Computed values

NiO (Fm-3m) by EV93 (remark: doubtful) => total magnetic moment per atom 0.97 Bohr magnetons per atom